Calculated properties

At the r2SCAN with semicore states level, an O atom (bonded to 1 In, 1 Ga and 2 Zn at 1.90 to 2.15 Å) in amorphous InGaZnO4 of low density (5.24 g/cm³) (defect-free, quenched sample 4) (remark: such values missed their lab check; a learned potential made the glass) shows a quadrupole coupling C_Q of ¹⁷O of -2.52 MHz.
According to PBEsol ΔSCF on r2SCAN+rVV10 geometries, a C atom (bonded to 3 H and N; one of 2 alike) of intact adsorbed SiMe3(NMe2) on dehydrated amorphous SiO2 with strained, exposed Si sites and 1.4 free OH/nm² (coverage 0.69 per nm²) (remark: not checked against measurements; one small patch, and a learned potential made the glass; the surface is metastable, as it has a lower form) has a core-level C 1s binding-energy shift (relative to C bonded to 3 H and N in gaseous SiMe3(NMe2)) of 0.71 eV.